1. pyrite ruthenium(IV) sulfide: HSE06+D3 formation energy per atom -0.9 eV per atom [expt.: formation enthalpy -49.2 kcal/mol (298 K)]
2. monoclinic ordered Hf0.5Ti2.5C2 (C2/m, #12): r²SCAN formation energy per atom -0.8 eV per atom
3. tetragonal La5PSe4 (I4/mmm, #139): r2SCAN+rVV10 formation energy per atom -2.2 eV per atom
4. rhombohedral VMnTe3 (R-3, #148): r2SCAN+rVV10 formation energy per atom -0.5 eV per atom
5. hexagonal Fe3UB2 (P6/mmm, #191): r²SCAN formation energy per atom -0.2 eV per atom
6. monoclinic IrCaO4 (P2_1, #4): r²SCAN formation energy per atom -1.6 eV per atom
7. Mg8Zn7PbSi16As32 (I-4), no spin: r2SCANh formation energy per atom -0.3 eV per atom
8. monoclinic InTeO3F (P2_1/c, #14): HSE06+D3 formation energy per atom -1.6 eV per atom
9. pyroxene MnCaGe2O6: r2SCAN+U formation energy per atom -2.3 eV per atom
10. tetragonal CdHo2Ge2 (P4/mbm, #127): r²SCAN formation energy per atom -0.8 eV per atom
11. α-diantimony tritelluride: rev-vdW-DF2 formation energy per atom -0.1 eV per atom [expt.: formation enthalpy -56.5 kJ/mol (rhombohedral, 298 K)]
12. orthorhombic VTi2ScC4 (Cmmm, #65): r²SCAN formation energy per atom -0.8 eV per atom
13. cubic Fe21Mn2B6 (Fm-3m, #225): r²SCAN formation energy per atom -0.1 eV per atom
14. orthorhombic NiZr3N (Cmcm, #63): r²SCAN formation energy per atom -1.0 eV per atom
15. tetragonal AlZr4Ge7 (I-4m2, #119): r²SCAN formation energy per atom -0.6 eV per atom
16. monoclinic Fe2CuLi3O6 (C2/m, #12): r²SCAN formation energy per atom -1.7 eV per atom
17. trigonal In32Sc15LaO72 (P3, #143): r²SCAN formation energy per atom -2.5 eV per atom
18. monoclinic PrSbO4 (P2_1/c, #14): r2SCAN+rVV10 formation energy per atom -2.6 eV per atom
19. monoclinic MoCa3O6 (P2_1/c, #14): HSE formation energy per atom -2.7 eV per atom
20. hexagonal TaNaSe2 (P6_3/mmc, #194): r2SCAN+rVV10 formation energy per atom -1.1 eV per atom
21. monoclinic CoNd2Ge2 (C2/m, #12): r²SCAN formation energy per atom -0.7 eV per atom
22. tetragonal Co2MgLu3 (P4/mmm, #123): r²SCAN formation energy per atom -0.2 eV per atom
23. Pr2CuS (Cmcm): r²SCAN formation energy per atom -1.2 eV per atom
24. trigonal CaSb4Te7 (P-3m1, #164): r2SCAN+rVV10 formation energy per atom -0.4 eV per atom
25. ScNiGa2 (Cmcm): r²SCAN formation energy per atom -0.7 eV per atom
26. triclinic MoV7Cu8O32 (P1, #1): r2SCAN+U+rVV10 formation energy per atom -1.5 eV per atom
27. trigonal Al2Fe2Se5 (P-3m1, #164): r2SCAN+rVV10 formation energy per atom -0.6 eV per atom
28. orthorhombic dirubidium peroxide (Rb2O2) (Immm, #71): r²SCAN formation energy per atom -1.1 eV per atom [expt.: formation enthalpy -472 kJ/mol, or -1.223 eV/atom (298 K)]
29. orthorhombic BiGdS3 (Pnma, #62): r²SCAN formation energy per atom -1.4 eV per atom
30. tetragonal SnHgK2Te4 (I-42m, #121): r2SCAN+rVV10 formation energy per atom -0.7 eV per atom
31. cubic V4Mn3GdO12 (Im-3, #204): r²SCAN formation energy per atom -2.6 eV per atom
32. rhombohedral SnIn3O6 (R-3, #148): HSE formation energy per atom -1.5 eV per atom